Calculated properties

hybrid DFT (HSE06) gives BaB2PbO6 (No. 148) (+1% equibiaxial strain in (10-10)) a calculated smallest direct gap of 4.022 eV.

DFT (PBEsol) gives Cd4Al3GaAs4O4 (P1) a min. optical phonon freq. at Γ (imag. as negative) of 49.12 cm⁻¹.

DFT (PBEsol) gives Na2Li4AcScP4 (No. 12) a longitudinal sound velocity v_l (polycrystalline) of 5.342 km/s, a shear sound speed (polycrystalline) of 3.343 km/s and a θ_D from elastic constants of 418.8 K.

PET-OMAD-S+D3(BJ) (machine-learned potential) predicts that Al5N2PAs2 (No. 160) has a min. optical phonon freq. at Γ (imag. as negative) of -28.05 cm⁻¹.

B3PW91 gives AgCd2InSe4 (No. 121) a calculated smallest direct gap of 1.425 eV.

DFT (r2SCAN) predicts that Pd7In (Fm-3m) has a density of 11.58 g/cm³, a mean nearest-neighbor separation of 2.793 Å, a lattice constant a of 7.901 Å and a Pd-site bond length averaged over the 12 nearest neighbours of 2.793 Å.

non-SCC DFTB (tight binding) gives w-BN a calculated VBM–CBM gap of 8.85 eV. As measured, BN (phase not stated) has a band gap of 6.0 eV (indirect).

DFT (PBEsol) gives ThNCl (R-3m) a volume per atom of 22.7 A^3/atom.

DFT (r2SCAN) predicts that Sr2Se3 (No. 109) (under 4 GPa pressure) (remark: without LO-TO splitting) has a top zone-centre optical mode of 258 cm⁻¹.

Stillinger-Weber (force field) gives Cd2Zn2S3Se (No. 160) a min. optical phonon freq. at Γ (imag. as negative) of 63.05 cm⁻¹.

DFT (r2SCAN) gives SnTiSiGeO7 (No. 1) a volume per atom of 12.2 A^3/atom.

HSE06+D3(BJ) gives Ca3Sb2S4Te2 (No. 166) ((0001)-plane biaxial strain: +1.5%, cell clamped out of plane) a calculated smallest direct gap of 1.331 eV, an energy relative to the unstrained structure of 4.556 meV atom⁻¹ and an avg. in-plane stress (+ = tension) of 1.900 GPa.

hybrid DFT (HSE06) gives Ta4W (No. 166) a volume per atom of 17.6 A^3/atom.

DFT (r2SCAN) gives Y2IrCuC (P4/mmm) (on the lattice of Y2IrAuC) an electronic density of states near the Fermi level (within about 0.2 eV) of 0.291 states/eV per atom, a free-carrier plasma energy averaged over all directions of 3.926 eV, a basal-plane Drude plasma energy ħω_p of 3.792 eV, a Drude plasma energy ħω_p along the c axis of 4.181 eV, a bulk resistivity × MFP, directional mean of 20.51 10⁻¹⁶ Ω m² and a basal-plane ρλ of 22.31 10⁻¹⁶ Ω m².

DFT (PBEsol) predicts that GeSn4C (No. 8) (remark: without LO-TO splitting) has a top zone-centre optical mode of 590 cm⁻¹.

DFT (PBEsol) predicts that TiWCAs (No. 186) has a bulk modulus K of 216 GPa.